Relaxed structures from a DFT study of the step O-H* + Hf(NMe2)4 → O-Hf(NMe2)3* + HNMe2 on Si0.5Ge0.5(100), with OH on each dimer's Si and H on its Ge, on alternate sides of the row

They can include metastable forms, forms that only their symmetry keeps from distorting, and reference structures, such as a clean host or a free molecule. Many lattices were held, and may come from another functional. Learned potentials proposed many of the starting structures, and made any amorphous part.

A slab (6 C, 28 Ge, 41 H, 1 Hf, 3 N, 4 O and 28 Si atoms), relaxed in r2SCAN+rVV10 with the first 32 atoms held:
111
Lattice="11.0667 0 0 0 11.0667 0 0 0 25" pbc="T T F"
H 3.598 0.842 4.765
H 9.121 0.841 4.756
H 4.704 1.916 4.771
H 10.257 1.954 4.786
H 0.807 3.582 4.787
H 6.372 3.599 4.767
H 1.93 4.685 4.779
H 7.483 4.721 4.796
H 9.133 6.326 4.794
H 3.584 6.371 4.75
H 4.724 7.488 4.786
H 10.237 7.505 4.794
H 0.831 9.102 4.799
H 6.342 9.119 4.792
H 1.928 10.234 4.767
H 7.467 10.225 4.768
Ge 2.767 0 5.709
Ge 8.3 0 5.709
Si 0 2.767 5.709
Ge 5.533 2.767 5.709
Ge 2.767 5.533 5.709
Si 8.3 5.533 5.709
Si 0 8.3 5.709
Si 5.533 8.3 5.709
Si 1.383 1.383 7.093
Ge 6.917 1.383 7.093
Si 4.15 4.15 7.093
Ge 9.683 4.15 7.093
Si 1.383 6.917 7.093
Si 6.917 6.917 7.093
Ge 4.15 9.683 7.093
Ge 9.683 9.683 7.093
Si 2.722 2.81 8.425
Si 8.255 8.301 8.439
Ge 0.001 0.042 8.515
Ge 8.331 2.74 8.542
Si 0.054 5.517 8.457
Ge 5.535 5.53 8.476
Ge 2.752 8.274 8.496
Si 5.546 11.053 8.471
Ge 9.667 6.906 9.747
Ge 4.117 1.397 9.751
Si 6.933 4.161 9.825
Si 1.397 9.697 9.819
Si 1.373 4.132 9.886
Ge 6.903 9.666 9.921
Si 9.72 1.4 9.979
Ge 4.156 6.909 9.976
Si 8.285 5.538 11.116
Ge 11.052 8.329 11.144
Si 2.773 11.049 11.116
Ge 5.522 2.795 11.155
Si 0.043 2.767 11.319
Ge 2.727 5.489 11.39
Si 5.53 8.297 11.386
Ge 8.341 11.062 11.38
Si 1.452 1.288 12.559
Ge 9.657 4.237 12.609
Si 6.98 6.841 12.582
Si 4.08 9.753 12.594
Ge 6.83 1.42 12.688
Ge 1.276 6.971 12.712
Si 9.76 9.624 12.686
Ge 4.222 4.103 12.775
Si 0.482 10.621 13.837
Si 5.007 0.414 13.873
Ge 3.259 2.144 13.898
Ge 7.807 3.295 13.902
Si 6.129 5.073 13.907
Si 10.503 6.052 13.936
Ge 8.772 7.789 13.869
Ge 2.245 8.887 13.883
H 8.32 8.142 15.306
H 2.646 8.557 15.344
O 0.032 0.032 15.369
H 2.808 2.414 15.355
H 8.199 2.956 15.362
O 5.377 10.923 15.395
O 5.976 5.468 15.514
O 10.812 5.655 15.473
H 3.323 5.962 15.726
H 5.49 6.271 15.723
H 0.619 0.666 15.792
H 5.953 0.417 15.923
H 2.282 4.609 16.166
C 2.927 5.394 16.587
H 0.16 8.539 16.745
H 3.772 4.887 17.076
H 9.6 9.09 17.156
Hf 0.21 5.866 17.389
H 3.511 7.891 17.358
N 2.187 6.246 17.497
H 9.407 2.768 17.629
H 8.911 4.465 17.626
C 10.519 8.66 17.58
C 3.012 7.258 18.112
C 9.489 3.714 18.186
N 10.87 4.133 18.346
N 10.282 7.394 18.253
H 10.959 9.409 18.258
H 0.604 2.181 18.504
H 3.8 6.809 18.736
H 2.406 7.909 18.748
C 0.609 3.15 19.031
H 8.352 7.872 18.973
H 1.644 3.493 19.106
H 8.987 3.58 19.157
C 9.327 7.505 19.331
H 9.174 6.533 19.805
H 0.239 2.961 20.051
H 9.674 8.207 20.105

A slab (6 C, 28 Ge, 41 H, 1 Hf, 3 N, 4 O and 28 Si atoms), relaxed in rev-vdW-DF2 with the first 32 atoms held:
111
Lattice="11.0667 0 0 0 11.0667 0 0 0 25" pbc="T T F"
H 3.598 0.842 4.765
H 9.121 0.841 4.756
H 4.704 1.916 4.771
H 10.257 1.954 4.786
H 0.807 3.582 4.787
H 6.372 3.599 4.767
H 1.93 4.685 4.779
H 7.483 4.721 4.796
H 9.133 6.326 4.794
H 3.584 6.371 4.75
H 4.724 7.488 4.786
H 10.237 7.505 4.794
H 0.831 9.102 4.799
H 6.342 9.119 4.792
H 1.928 10.234 4.767
H 7.467 10.225 4.768
Ge 2.767 0 5.709
Ge 8.3 0 5.709
Si 0 2.767 5.709
Ge 5.533 2.767 5.709
Ge 2.767 5.533 5.709
Si 8.3 5.533 5.709
Si 0 8.3 5.709
Si 5.533 8.3 5.709
Si 1.383 1.383 7.093
Ge 6.917 1.383 7.093
Si 4.15 4.15 7.093
Ge 9.683 4.15 7.093
Si 1.383 6.917 7.093
Si 6.917 6.917 7.093
Ge 4.15 9.683 7.093
Ge 9.683 9.683 7.093
Si 2.72 2.813 8.436
Ge 0.009 0.043 8.549
Si 0.062 5.518 8.476
Ge 5.543 5.523 8.502
Ge 2.746 8.272 8.528
Si 8.253 8.294 8.456
Si 5.545 11.055 8.496
Ge 8.332 2.739 8.582
Ge 4.112 1.401 9.796
Ge 9.669 6.903 9.791
Si 1.373 4.128 9.911
Si 6.937 4.163 9.89
Si 1.402 9.698 9.881
Si 9.732 1.403 10.033
Ge 4.162 6.905 10.029
Ge 6.904 9.661 9.958
Ge 5.519 2.8 11.244
Si 8.288 5.538 11.189
Ge 11.052 8.331 11.228
Si 2.779 11.045 11.188
Si 0.061 2.768 11.371
Ge 8.352 11.058 11.445
Ge 2.722 5.474 11.456
Si 5.534 8.299 11.455
Si 1.46 1.293 12.634
Ge 9.675 4.233 12.694
Si 6.983 6.845 12.658
Si 4.087 9.749 12.673
Ge 6.836 1.407 12.794
Ge 1.283 6.963 12.823
Si 9.761 9.632 12.789
Ge 4.216 4.112 12.901
Si 0.479 10.647 13.938
Si 5.007 0.391 13.984
Ge 3.254 2.13 14.023
Ge 7.822 3.292 14.03
Si 6.143 5.097 14.022
Ge 8.76 7.798 13.99
Ge 2.256 8.899 14.006
Si 10.503 6.046 14.063
H 8.274 8.167 15.435
O 0.01 0.083 15.474
H 2.765 2.387 15.486
H 8.23 2.949 15.507
H 2.688 8.576 15.483
O 5.38 10.856 15.51
O 6.003 5.531 15.639
O 10.812 5.63 15.611
H 5.615 6.404 15.825
H 0.6 0.732 15.896
H 3.368 5.892 15.977
H 5.965 0.343 16.055
H 2.302 4.532 16.404
C 2.934 5.334 16.836
H 0.138 8.547 16.92
H 9.55 9.081 17.306
H 3.769 4.837 17.37
Hf 0.172 5.828 17.548
H 3.462 7.874 17.572
N 2.156 6.202 17.706
C 10.473 8.65 17.747
H 9.363 2.679 17.815
H 8.829 4.38 17.803
C 2.951 7.239 18.329
C 9.433 3.641 18.366
N 10.23 7.369 18.397
N 10.811 4.088 18.509
H 10.893 9.399 18.452
H 0.588 2.143 18.678
H 2.317 7.892 18.947
H 3.738 6.807 18.981
H 8.274 7.825 19.093
C 0.578 3.126 19.199
H 1.615 3.491 19.263
H 8.941 3.501 19.352
C 9.254 7.457 19.464
H 9.097 6.469 19.925
H 0.218 2.938 20.232
H 9.584 8.155 20.261

A slab (6 C, 28 Ge, 41 H, 1 Hf, 3 N, 4 O and 28 Si atoms), relaxed in PBEsol with the first 32 atoms held:
111
Lattice="11.0667 0 0 0 11.0667 0 0 0 25" pbc="T T F"
H 3.598 0.842 4.765
H 9.121 0.841 4.756
H 4.704 1.916 4.771
H 10.257 1.954 4.786
H 0.807 3.582 4.787
H 6.372 3.599 4.767
H 1.93 4.685 4.779
H 7.483 4.721 4.796
H 9.133 6.326 4.794
H 3.584 6.371 4.75
H 4.724 7.488 4.786
H 10.237 7.505 4.794
H 0.831 9.102 4.799
H 6.342 9.119 4.792
H 1.928 10.234 4.767
H 7.467 10.225 4.768
Ge 2.767 0 5.709
Ge 8.3 0 5.709
Si 0 2.767 5.709
Ge 5.533 2.767 5.709
Ge 2.767 5.533 5.709
Si 8.3 5.533 5.709
Si 0 8.3 5.709
Si 5.533 8.3 5.709
Si 1.383 1.383 7.093
Ge 6.917 1.383 7.093
Si 4.15 4.15 7.093
Ge 9.683 4.15 7.093
Si 1.383 6.917 7.093
Si 6.917 6.917 7.093
Ge 4.15 9.683 7.093
Ge 9.683 9.683 7.093
Si 2.715 2.815 8.421
Si 8.252 8.301 8.441
Ge 0.004 0.044 8.526
Si 0.052 5.519 8.459
Ge 5.541 5.527 8.486
Ge 2.751 8.274 8.504
Si 5.546 11.051 8.474
Ge 8.335 2.738 8.554
Ge 4.109 1.396 9.747
Si 6.945 4.164 9.846
Ge 9.66 6.903 9.758
Si 1.401 9.697 9.837
Si 1.364 4.131 9.884
Ge 6.904 9.666 9.929
Si 9.725 1.402 9.998
Ge 4.162 6.913 9.99
Si 2.777 11.051 11.133
Ge 5.525 2.786 11.158
Si 8.287 5.541 11.154
Ge 11.048 8.328 11.162
Si 0.045 2.775 11.334
Ge 2.717 5.487 11.389
Si 5.538 8.301 11.406
Ge 8.345 11.06 11.398
Si 1.451 1.292 12.57
Si 6.971 6.839 12.617
Si 4.09 9.759 12.608
Ge 6.828 1.419 12.71
Ge 9.67 4.244 12.653
Ge 1.278 6.969 12.734
Si 9.759 9.619 12.711
Ge 4.212 4.094 12.764
Si 0.489 10.621 13.848
Si 4.996 0.425 13.897
Ge 3.254 2.15 13.908
Ge 7.794 3.306 13.925
Si 6.095 5.065 13.924
Ge 8.771 7.785 13.903
Ge 2.253 8.895 13.893
Si 10.517 6.061 13.995
H 8.32 8.164 15.347
O 0.052 0.023 15.397
H 2.802 2.459 15.366
H 8.177 2.961 15.401
H 2.657 8.571 15.371
O 5.36 10.942 15.435
O 5.866 5.41 15.541
O 10.861 5.69 15.547
H 0.662 0.662 15.806
H 5.152 6.038 15.761
H 5.946 0.453 15.951
H 2.642 5.023 16.441
H 3.49 6.596 16.368
H 10.852 8.628 17.014
C 3.037 5.847 17.067
H 9.131 8.933 17.36
H 8.939 4.247 17.493
Hf 0.096 5.879 17.503
H 9.582 2.59 17.644
H 3.853 5.425 17.692
C 10.084 8.585 17.815
N 2.002 6.464 17.86
H 3.003 8.324 18.065
C 9.522 3.575 18.159
N 10.83 4.125 18.448
N 9.973 7.255 18.377
H 10.383 9.333 18.583
C 2.509 7.539 18.68
H 0.707 2.268 18.854
H 7.968 7.453 19.041
H 8.917 3.435 19.082
H 1.691 8.012 19.248
C 0.55 3.275 19.303
H 3.265 7.173 19.408
C 8.977 7.171 19.415
H 1.539 3.724 19.491
H 8.919 6.145 19.815
H 0.055 3.112 20.285
H 9.211 7.854 20.261
